| crystal | symmetry | theory | remark | highest phonon wavenumber at q = 0 (without LO–TO splitting) [cm⁻¹] |
|---|---|---|---|---|
| WTiO4 | P21212 | MACE-MPA-0 (machine-learned potential) | without LO-TO splitting | 632 |
| Y4AlSe2 | Cmcm | MACE-MPA-0 (machine-learned potential) | without LO-TO splitting | 244 |
| RhSbO4 | P21/c | DFT-PBEsol | without LO-TO splitting | 708 |
| Fe3Pt2Pd | P4/mmm | PET-OMat-S (machine-learned potential) | without LO-TO splitting | 282 |
| Au3Zn | P-6m2 | DFT-PBEsol | without LO-TO splitting | 211 |
| Mg3ZnAl | C2/m | DFT-PBEsol | without LO-TO splitting | 305 |
| Hf3S3Se2Te | R3 | rVV10 | without LO-TO splitting | 282 |
| ScBi3O6 | P21/c | DFT-PBEsol | without LO-TO splitting | 548 |